Simulation summary

NaHg2, film with its surfaces parallel to the (10-10) planes, ca. 14 Å thick, outermost mercury exchanged for aluminum
functional: GGA-PBE
remark: doubtful
DOS near EF (about ±0.2 eV): 0.444 states/eV per atom

HfO2 (hafnia) in P4_2/nmc, #137
functional: HSE06@PBE
calculated E_gap: 6.48 eV
experimental value: HfO2 (phase not stated): band gap 5.9 eV

In4Te2SeS in Cm, sheet, 2 layers
functional: HSE
remark: doubtful
electron affinity (EA): 4.00 eV

ordered Hf0.125Zr0.875N in C2/m, #12
functional: r²SCAN
DOS near EF (about ±0.4 eV): 0.314 states/eV per atom

tetragonal zirconium trialuminide, Hf_Zr, dopant: Hf, 25%
functional: GGA-PBE
DOS near EF (about ±0.4 eV): 0.292 states/eV per atom

ordered Ga0.5Al1.5O3 in R-3, #148, (11-20) surface, 4.8-Å-thick slab
functional: GGA-PBE
electron affinity (EA): 3.95 eV

rock-salt LuBi in Fm-3m, (001) surface, 12.3 Å film
functional: r²SCAN
electron work function: 4.06 eV

WSiC2 in P3m1, #156, Fe_W, dopant: Fe, 25%
functional: DFT-LDA
DOS near EF (about ±0.4 eV): 0.369 states/eV per atom
spin polarisation of the electronic states near the Fermi level: -14.56 %
cell spin magnetic moment: 1.495 Bohr magnetons
largest atomic spin magnetic moment: 1.451 Bohr magnetons

Zr3WRu2Si3 in Amm2, #38
functional: MACE-MPA-0 (machine-learned potential)
formation energy from the elements: -0.83 eV atom⁻¹

InBP2 in P-4m2, #115, Al_B, substitution level 1/8
functional: GGA-PBE
substitution energy E_sub: -1.98 eV

hexagonal PtPb, (10-10) surface, 3.7-Å-thick slab
functional: SevenNet-0 (machine-learned potential)
surface energy γ: 0.55 J/m²

Janus PtSeS in P3m1
functional: PBE+D3(BJ)
average volume per atom: 18.4 Å^3/atom